According to r2SCAN meta-GGA, LiAgZnSiSe4 in I-4 has an average volume per atom of 23.3 A^3/atom.
At the LAK level, NbTi3C4 in Cmmm, no. 65 shows an average volume per atom of 10.7 A^3/atom.
At the r2SCAN meta-GGA level, Cs2AgAuTe2 in P-6m2, no. 187 (-1% uniaxial strain along [0001]) shows an average volume per atom of 37.1 A^3/atom.
According to PET-OMAD-S+D3(BJ) (machine-learned potential), LaAlSb2S6 in R3m, no. 160 has an average volume per atom of 22.0 A^3/atom.
According to SevenNet-0+D3(BJ) (machine-learned potential), ScInO3 in Pnma, no. 62 has an average volume per atom of 12.1 A^3/atom.
At the HSE06 hybrid DFT level, NaRa2O6Br in Fm-3m, no. 225 (-0.5% biaxial strain in the (001) plane) shows an average volume per atom of 14.4 A^3/atom.
According to DFT (PBEsol), NbW3 in P4/mmm, no. 123 has an average volume per atom of 16.1 A^3/atom.
At the r2SCAN meta-GGA level, AgCuAl2Te4 in I-42m, no. 121 shows an average volume per atom of 29.0 A^3/atom.
At the SOGGA11 level, Hg3ZnTe4 in Amm2, no. 38 shows an average volume per atom of 36.6 A^3/atom.
At the HSE06 hybrid DFT level, Ag2CuAsTe4 in I-4 shows an average volume per atom of 29.9 A^3/atom.
At the PET-OMAD-S (machine-learned potential) level, Y2In2AlN5 in R-3m, no. 166 shows an average volume per atom of 12.4 A^3/atom.
At the DFT-LDA level, Hf3N2 in C2/m shows an average volume per atom of 13.2 A^3/atom.
At the DFT (PBEsol) level, Mg8Cu2AlZn in P422, no. 89 shows an average volume per atom of 18.8 A^3/atom.
At the PBEsol+D3(BJ) level, Cs2Al2N2S in C2/m shows an average volume per atom of 19.4 A^3/atom.
At the r2SCAN+SOC level, BaSrZn in P4/mmm, no. 123 shows an average volume per atom of 40.6 A^3/atom.
At the DFT (PBEsol) level, PbNi2Sn2O7 in I4/mmm, no. 139 (remark: not the ground state) shows an average volume per atom of 11.9 A^3/atom.